Simulation summary

PBEsol ΔSCF on r2SCAN geometries predicts that a vacancy on the Ga sublattice in zinc-blende GaSb (charge -3, atom: Ga with 4 Sb at 2.63 to 2.68 Å, 4.2 Å from the defect) (remark: such values missed their lab check, which had only other elements; one k-point can split like atoms by about 0.3 eV) has a core-level Ga 2p binding-energy shift (relative to the perfect crystal) of -0.63 eV. HSE06 ΔSCF on r2SCAN geometries gives a Ga atom (neighbours O at 1.83, 1.85, 1.86, 1.93 and 2.31 Å; nearest metal Ga at 2.94 Å; 1.93 Å from the defect) at an O vacancy (charge +2; the missing O was bonded to 3 Ga; nearest metals Ga at 1.9 Å, Ga at 2.2 Å, Ga at 2.9 Å, Ga at 3.0 Å and Ga at 3.2 Å) in am-Ga$_2$O$_3$ (remark: not checked against measurements; a learned potential made the glass; includes a lasting rearrangement of the glass; without the cell's charged background, about 0.2 eV higher per unit of positive charge) a core-level Ga 2p binding-energy shift (relative to its element's mean in the defect-free film) of 0.47 eV. r2SCAN ΔSCF predicts that a Ga atom (neighbours O at 1.82, 1.83, 1.86 and 1.88 Å; nearest metal Ga at 2.78 Å) in amorphous In-Ga oxide (In:Ga = 1:1) (defect-free, quenched sample 7) (remark: not checked against measurements; a learned potential made the glass) has a core-level Ga 2p binding-energy shift (relative to its element's mean in the defect-free film) of -0.03 eV. LAK ΔSCF on r2SCAN geometries predicts that a Ga atom (with a share of the trapped electrons; neighbours O at 1.88, 1.94 and 2.08 Å; nearest metal Ga at 2.38 Å; 4.11 Å from the defect) at interstitial H (charge -1; as a hydroxyl; nearest metals Ga at 2.4 Å, Ga at 2.5 Å, Ga at 2.9 Å, Ga at 3.0 Å and Ga at 3.2 Å) in amorphous Ga-Zn oxide (Ga:Zn = 5:1) (remark: not checked against measurements; a learned potential made the glass; metals trap two of the electrons; includes a lasting rearrangement of the glass; without the cell's charged background, about 0.2 eV higher per unit of positive charge) has a core-level Ga 2p binding-energy shift (relative to its element's mean in the defect-free film) of -0.52 eV. r2SCAN ΔSCF predicts that Cd on Ga's site in zinc-blende GaP in F-43m (charge -1, atom: Ga with 4 P at 2.32 to 2.37 Å, 3.9 Å from the defect) (remark: such values missed their lab check, which had only other elements; one k-point can split like atoms by about 0.3 eV) has a core-level Ga 2p binding-energy shift (relative to the perfect crystal) of -0.34 eV, an initial-state part of the Ga 2p shift (relative to the perfect crystal) of -0.34 eV and a final-state (screening) part of the Ga 2p shift (relative to the perfect crystal) of 0.00 eV. PBEsol ΔSCF on r2SCAN geometries predicts that Mg on Ga's site next to a vacancy of As in zinc-blende GaAs in F-43m (charge +2, atom: Ga with 3 As at 2.39 to 2.40 Å, 3.0 Å from the defect) (remark: such values missed their lab check, which had only other elements; one k-point can split like atoms by about 0.3 eV; less sure, as charge may have moved towards the hole) has a core-level Ga 2p binding-energy shift (relative to the perfect crystal) of 0.83 eV. HSE06 ΔSCF predicts that a Ga atom (bonded to 3 O at 1.93 to 2.13 Å; 1.5 Å from the defect's centre; 3.8 Å into the β-Ga2O3 from the interface) at an O vacancy (charge 0; 3.1 Å into the β-Ga2O3 from the interface) in a stack of amorphous Al2O3 on β-Ga2O3(-201) (remark: atoms' shifts narrowly missed their lab check; one small model of the interface; the glass has partly ordered) has a core-level Ga 2p binding-energy shift (relative to the same atom without the defect) of -0.97 eV. LAK ΔSCF on r2SCAN geometries gives a Ga atom (neighbours O at 1.83, 1.87, 1.88 and 1.88 Å; nearest metal In at 3.07 Å; 2.28 Å from the defect) at an O vacancy (charge +2; the missing O was bonded to 2 In and 2 Ga; nearest metals Ga at 2.3 Å, Ga at 2.3 Å, In at 2.4 Å, In at 2.4 Å and In at 3.6 Å) in amorphous In-Ga oxide (In:Ga = 2:1) (remark: not checked against measurements; a learned potential made the glass; without the cell's charged background, about 0.2 eV higher per unit of positive charge) a core-level Ga 2p binding-energy shift (relative to its element's mean in the defect-free film) of 0.54 eV. PBEsol ΔSCF on HSE06 geometries predicts that a Ga atom (bonded to 4 O at 1.78 to 1.92 Å; 2.6 Å from the defect's centre; 0.9 Å into the amorphous In3GaZn2O8 from the interface) at an O vacancy with added H (charge +3; 0.9 Å into the amorphous In3GaZn2O8 from the interface) in a stack of amorphous Al$_2$O$_3$/amorphous In$_3$GaZn$_2$O$_8$ heterostructure (remark: atoms' shifts narrowly missed their lab check; one small model of the interface; includes a wider rearrangement of the stack; atoms move off their sites; the passivant doesn't stay bonded at the defect) has a core-level Ga 2p binding-energy shift (relative to the mean line inside the amorphous In3GaZn2O8 without the defect) of 0.44 eV, an initial-state part of the Ga 2p shift (relative to the mean line inside the amorphous In3GaZn2O8 without the defect) of 0.37 eV and a final-state (screening) part of the Ga 2p shift (relative to the mean line inside the amorphous In3GaZn2O8 without the defect) of 0.07 eV. LAK ΔSCF on r2SCAN geometries predicts that a Ga atom (neighbours O at 1.83, 1.83, 1.84 and 1.85 Å; nearest metal Ga at 3.02 Å) in amorphous gallium-zinc oxide (1:1 Ga:Zn) (defect-free, quenched sample 5) (remark: not checked against measurements; a learned potential made the glass) has a core-level Ga 2p binding-energy shift (relative to its element's mean in the defect-free film) of -0.27 eV. LAK ΔSCF on r2SCAN geometries predicts that a Ga atom (neighbours O at 1.83, 1.85 and 1.87 Å; H at 1.61 Å; nearest metal Zn at 3.02 Å; 1.61 Å from the defect) at an O vacancy holding one H (charge +1; as H on metal; the missing O was bonded to 2 Ga and 2 Zn; nearest metals Ga at 1.8 Å, Ga at 1.9 Å, Zn at 2.5 Å, Zn at 2.7 Å and Zn at 3.3 Å) in amorphous In-Ga-Zn-O (In:Ga:Zn = 1:1:4) (remark: not checked against measurements; a learned potential made the glass; includes a lasting rearrangement of the glass; without the cell's charged background, about 0.2 eV higher per unit of positive charge) has a core-level Ga 2p binding-energy shift (relative to its element's mean in the defect-free film) of 0.29 eV. LAK ΔSCF on r2SCAN geometries predicts that a Ga atom (neighbours O at 1.81, 1.82, 1.83 and 2.00 Å; nearest metal In at 2.96 Å; 2.51 Å from the defect) at interstitial H (charge +1; as a hydroxyl; nearest metals Zn at 2.3 Å, Ga at 2.5 Å, Ga at 2.6 Å, In at 2.6 Å and In at 2.9 Å) in amorphous In-Ga-Zn-O (In:Ga:Zn = 2:1:3) (remark: not checked against measurements; a learned potential made the glass; without the cell's charged background, about 0.2 eV higher per unit of positive charge) has a core-level Ga 2p binding-energy shift (relative to its element's mean in the defect-free film) of -0.16 eV. HSE06 ΔSCF on r2SCAN geometries gives a Ga atom (neighbours O at 1.83, 1.87 and 1.92 Å; H at 1.65 Å; nearest metal Ga at 3.09 Å; 1.62 Å from the defect) at an O vacancy holding one H (charge -1; as H on metal; the missing O was bonded to 2 Ga and 2 Zn; nearest metals Ga at 1.6 Å, Ga at 2.1 Å, Zn at 2.4 Å, Zn at 3.3 Å and Zn at 3.4 Å) in amorphous gallium-zinc oxide (2:1 Ga:Zn) (remark: not checked against measurements; a learned potential made the glass; metals trap two of the electrons; includes a lasting rearrangement of the glass; without the cell's charged background, about 0.2 eV higher per unit of positive charge) a core-level Ga 2p binding-energy shift (relative to its element's mean in the defect-free film) of -0.04 eV. r2SCAN ΔSCF on HSE06 geometries gives a Ga atom (bonded to 4 N at 1.92 to 1.97 Å; 3.7 Å from the defect's centre; 4.1 Å into the Al0.25Ga0.75N from the interface at the N face (000-1) of Al0.25Ga0.75N) at interstitial H (charge -1; 4.8 Å into the Al0.25Ga0.75N from the interface at the N face (000-1) of Al0.25Ga0.75N) in a stack of Al$_2$O$_3$ layer on the (0001) surface of Al$_{0.25}$Ga$_{0.75}$N (remark: atoms' shifts narrowly missed their lab check; one small model of the interface; the glass has partly ordered) a core-level Ga 2p binding-energy shift (relative to the same atom without the defect) of -0.45 eV. PBEsol ΔSCF on r2SCAN geometries predicts that the complex formed by Ga-site Cd and a Ga interstitial in wurtzite GaN (charge 0, atom: Ga with 3 N at 1.93 to 2.07 Å, 5 Ga at 2.27 to 2.59 Å and 1 Cd at 2.71 Å, part of the defect) (remark: such values missed their lab check, which had only other elements) has a core-level Ga 2p binding-energy shift (relative to the perfect crystal) of 0.08 eV. r2SCAN ΔSCF on HSE06 geometries predicts that a Ga atom (bonded to 4 O at 1.79 to 1.92 Å; 2.3 Å from the defect's centre; 2.0 Å into the amorphous InGa3Zn2O8 from the interface) at an O vacancy with added 2 F (charge 0; 2.4 Å into the amorphous InGa3Zn2O8 from the interface) in a stack of amorphous HfO$_2$/amorphous InGa$_3$Zn$_2$O$_8$ heterostructure (remark: atoms' shifts narrowly missed their lab check; one small model of the interface) has a core-level Ga 2p binding-energy shift (relative to the same atom without the defect) of 0.36 eV. HSE06 ΔSCF on r2SCAN geometries predicts that a Ga atom (neighbours O at 1.85, 1.93, 1.95 and 2.05 Å; H at 1.65 Å; nearest metal Ga at 2.85 Å; 1.65 Å from the defect) at an O vacancy with two H 4.0 and 5.8 Å away (charge +2; as one H on metal and a hydroxyl; the missing O was bonded to 3 Ga; the metals nearest to the vacant site are Ga at 2.1 Å, Ga at 2.2 Å, Ga at 2.6 Å, Ga at 2.8 Å and Ga at 3.0 Å) in amorphous indium-gallium oxide (1:5 In:Ga) (remark: not checked against measurements; a learned potential made the glass; includes a lasting rearrangement of the glass; without the cell's charged background, about 0.2 eV higher per unit of positive charge) has a core-level Ga 2p binding-energy shift (relative to its element's mean in the defect-free film) of 0.15 eV. LAK ΔSCF on r2SCAN geometries gives a Ga atom (neighbours O at 1.82, 1.87 and 1.94 Å; H at 1.57 Å; nearest metal Ga at 3.14 Å; 1.57 Å from the defect) at an O vacancy holding two H (charge +2; as one H on metal and a hydroxyl; the missing O was bonded to 2 Ga and 1 Zn; nearest metals Ga at 1.9 Å, Ga at 2.2 Å, Zn at 2.6 Å, Ga at 3.0 Å and Ga at 3.6 Å) in amorphous In-Ga-Zn-O (In:Ga:Zn = 1:4:1) (remark: not checked against measurements; a learned potential made the glass; without the cell's charged background, about 0.2 eV higher per unit of positive charge) a core-level Ga 2p binding-energy shift (relative to its element's mean in the defect-free film) of 0.45 eV. HSE06 ΔSCF on r2SCAN geometries predicts that a Ga atom (neighbours O at 1.85, 1.86, 1.88, 1.89 and 2.33 Å; nearest metal Ga at 2.89 Å) in amorphous In-Ga-Zn-O (In:Ga:Zn = 1:3:2) (defect-free, quenched sample 8) (remark: not checked against measurements; a learned potential made the glass) has a core-level Ga 2p binding-energy shift (relative to its element's mean in the defect-free film) of -0.07 eV. r2SCAN ΔSCF predicts that the nearest metal to an H on metal at interstitial H (charge -1) in amorphous InGaZnO4 (cooled at 3 K/ps) (remark: not checked against measurements; a learned potential made the glass; without the cell's charged background, about 0.2 eV higher per unit of positive charge; some sites include a lasting rearrangement of the glass; most sites probably have a lower form) has a core-level Ga 2p binding-energy shift (relative to its element's mean in the defect-free film, mean over 7 sites where that is Ga) of -0.24 eV, a core-level Ga 2p binding-energy shift (relative to its element's mean in the defect-free film, lowest of 7 sites where that is Ga) of -0.42 eV, a core-level Ga 2p binding-energy shift (relative to its element's mean in the defect-free film, highest of 7 sites where that is Ga) of -0.09 eV, a core-level Zn 2p binding-energy shift (relative to its element's mean in the defect-free film, mean over 16 sites where that is Zn) of -0.02 eV, a core-level Zn 2p binding-energy shift (relative to its element's mean in the defect-free film, lowest of 16 sites where that is Zn) of -0.55 eV and a core-level Zn 2p binding-energy shift (relative to its element's mean in the defect-free film, highest of 16 sites where that is Zn) of 0.35 eV. r2SCAN ΔSCF on HSE06 geometries predicts that a Ga atom (bonded to 4 O at 1.82 to 1.91 Å; 3.2 Å from the defect's centre; 4.0 Å into the amorphous InGaZnO4 from the interface) at an O vacancy (charge 0; 2.4 Å into the amorphous InGaZnO4 from the interface) in a stack of amorphous HfO$_2$/amorphous InGaZnO$_4$ heterostructure (remark: atoms' shifts narrowly missed their lab check; one small model of the interface; includes a wider rearrangement of the stack; atoms move off their sites) has a core-level Ga 2p binding-energy shift (relative to the same atom without the defect) of 0.19 eV. HSE06 ΔSCF on r2SCAN geometries predicts that a Ga atom (with a share of the trapped electrons; neighbours O at 1.90, 1.90 and 1.91 Å; nearest metal Ga at 2.39 Å; 2.25 Å from the defect) at an O vacancy holding one H (charge -1; as H on metal; the missing O was bonded to 3 Ga; nearest metals Ga at 1.9 Å, Ga at 2.2 Å, Ga at 2.5 Å, Ga at 2.5 Å and Ga at 2.9 Å) in amorphous indium-gallium oxide (1:2 In:Ga) (remark: not checked against measurements; a learned potential made the glass; metals trap two of the electrons, and in HSE06 such forms are almost never as stable as charge +1; includes a lasting rearrangement of the glass; without the cell's charged background, about 0.2 eV higher per unit of positive charge) has a core-level Ga 2p binding-energy shift (relative to its element's mean in the defect-free film) of -0.68 eV. HSE06 ΔSCF on r2SCAN geometries predicts that the complex formed by Zr-site Ga and Zr-site Sr in monoclinic ZrO$_2$ in P2$_1$/c (charge -3, atom: Ga with 6 O at 1.87 to 2.24 Å, part of the defect) (remark: such values missed their lab check, which had only other elements) has a core-level Ga 2p binding-energy shift (relative to Ga on Zr's site at charge -1) of -0.53 eV. r2SCAN ΔSCF on HSE06 geometries predicts that a Ga atom (bonded to 3 N at 1.89 to 1.90 Å; 2.1 Å from the defect's centre; 0.9 Å into the GaN from the interface at the Ga face (0001) of GaN) at an N vacancy with added H (charge +2; 1.4 Å into the GaN from the interface at the Ga face (0001) of GaN) in a stack of pseudomorphic Al0.25Ga0.75N on GaN(0001) (remark: atoms' shifts narrowly missed their lab check; one small model of the interface; the alloy is an ordered stand-in; the passivant doesn't stay bonded at the defect) has a core-level Ga 2p binding-energy shift (relative to the mean line inside the GaN without the defect) of 1.38 eV. r2SCAN ΔSCF predicts that the complex formed by In-site Ga and a vacancy on the In sublattice in bixbyite In$_2$O$_3$ (charge -1, on the In site with 6 O at 2.13 to 2.23 Å, atom: Ga with 5 O at 1.88 to 2.12 Å, part of the defect) (remark: such values missed their lab check, which had only other elements) has a core-level Ga 2p binding-energy shift (relative to Ga on In's site at charge 0) of -0.37 eV, an initial-state part of the Ga 2p shift (relative to Ga on In's site at charge 0) of -0.34 eV and a final-state (screening) part of the Ga 2p shift (relative to Ga on In's site at charge 0) of -0.03 eV. PBEsol ΔSCF on HSE06 geometries predicts that a Ga atom (bonded to 2 N at 1.86 to 1.88 Å and 1 O at 1.91 Å; 1.8 Å from the defect's centre; 1.0 Å into the GaN from the interface at the Ga face (0001) of GaN) at an N vacancy (charge +3; 1.3 Å into the GaN from the interface at the Ga face (0001) of GaN) in a stack of SiO2 on the polar faces of GaN (remark: atoms' shifts narrowly missed their lab check; one small model of the interface; includes a wider rearrangement of the stack; atoms move off their sites; a final state kept from drawing electrons into an empty level; not converged with the cell's size) has a core-level Ga 2p binding-energy shift (relative to the same atom without the defect) of 1.66 eV and an initial-state part of the Ga 2p shift (relative to the same atom without the defect) of 1.78 eV. r2SCAN ΔSCF gives Ga on Hf's site next to Ta on Hf's site in HfZrO4 in Pc (polar orthorhombic phase, Hf and Zr in alternate (001) planes, charge -2, atom: Ga with 5 O at 1.99 to 2.47 Å, part of the defect) (remark: such values missed their lab check, which had only other elements) a core-level Ga 2p binding-energy shift (relative to Ga on Hf's site at charge -1) of -1.84 eV, an initial-state part of the Ga 2p shift (relative to Ga on Hf's site at charge -1) of -1.10 eV and a final-state (screening) part of the Ga 2p shift (relative to Ga on Hf's site at charge -1) of -0.74 eV. HSE06 ΔSCF on r2SCAN geometries predicts that a Ga atom (with a share of the trapped electrons; neighbours O at 1.86, 1.90 and 1.93 Å; nearest metal In at 2.69 Å; 4.2 Å from the defect) at an O vacancy holding one H (charge -1; as H on metal; the missing O was bonded to 1 In, 1 Ga and 2 Zn; nearest metals Zn at 1.8 Å, Zn at 1.9 Å, Ga at 2.1 Å, In at 2.4 Å and In at 3.4 Å) in amorphous In-Ga-Zn-O (In:Ga:Zn = 2:3:1) (remark: not checked against measurements; a learned potential made the glass; metals trap two of the electrons, and in HSE06 such forms are almost never as stable as charge +1; without the cell's charged background, about 0.2 eV higher per unit of positive charge) has a core-level Ga 2p binding-energy shift (relative to its element's mean in the defect-free film) of -0.63 eV. LAK ΔSCF on r2SCAN geometries predicts that a Ga atom (neighbours O at 1.82, 1.83 and 1.90 Å; H at 1.70 Å; nearest metal Zn at 3.08 Å; 1.7 Å from the defect) at an O vacancy holding one H (charge +1; as H on metal; the missing O was bonded to 1 Ga and 2 Zn; nearest metals Zn at 1.8 Å, Ga at 1.8 Å, Ga at 2.8 Å, Zn at 2.9 Å and Zn at 3.4 Å) in amorphous In-Ga-Zn-O (In:Ga:Zn = 1:3:6) (remark: not checked against measurements; a learned potential made the glass; without the cell's charged background, about 0.2 eV higher per unit of positive charge) has a core-level Ga 2p binding-energy shift (relative to its element's mean in the defect-free film) of -0.16 eV. HSE06 ΔSCF on r2SCAN geometries predicts that a Ga atom (with a share of the trapped electrons; neighbours O at 1.92, 2.01 and 2.02 Å; nearest metal Zn at 2.70 Å; 1.53 Å from the defect) at an O vacancy holding one H (charge -1; as H on metal; the missing O was bonded to 1 Ga and 2 Zn; nearest metals Ga at 1.5 Å, Zn at 1.5 Å, Zn at 1.9 Å, Zn at 3.1 Å and Zn at 3.2 Å) in amorphous gallium-zinc oxide (1:5 Ga:Zn) (remark: not checked against measurements; a learned potential made the glass; it may ionize in a larger cell; metals trap two of the electrons, and in HSE06 such forms are almost never as stable as charge +1; without the cell's charged background, about 0.2 eV higher per unit of positive charge) has a core-level Ga 2p binding-energy shift (relative to its element's mean in the defect-free film) of -0.81 eV. HSE06 ΔSCF on r2SCAN geometries predicts that the complex formed by C-site Cl and Si-site Ga in 4H-SiC (4H polytype, charge +2, on the C site with 4 Si at 1.89 Å and the Si site with 4 C at 1.89 to 1.90 Å, atom: Ga with 3 C at 1.93 Å and 1 Cl at 2.37 Å, part of the defect) (remark: such values missed their lab check, which had only other elements) has a core-level Ga 2p binding-energy shift (relative to Ga on Si's site at charge -1) of 2.07 eV. r2SCAN ΔSCF on HSE06 geometries predicts that a Ga atom (bonded to 1 O at 1.85 Å and 2 N at 1.90 to 1.91 Å; 2.3 Å from the defect's centre; 0.6 Å into the GaN from the interface at the Ga face (0001) of GaN) at an N vacancy with added F (charge +2; 1.3 Å into the GaN from the interface at the Ga face (0001) of GaN) in a stack of Al$_2$O$_3$ layer on the (0001) surface of GaN (remark: atoms' shifts narrowly missed their lab check; one small model of the interface; the glass has partly ordered) has a core-level Ga 2p binding-energy shift (relative to the mean line inside the GaN without the defect) of 1.99 eV.